1. Co8H (P-3m1): r2SCAN with spin-orbit coupling in second variation anisotropy constant K in r2SCAN 0.05 MJ/m³, anisotropy energy per magnetic atom in r2SCAN 0.003 meV, orbital moment of the most magnetic atom in r2SCAN 0.081 μB
2. CrKRbBr4 (P21): r2SCAN+rVV10 net moment 0.0 μB/atom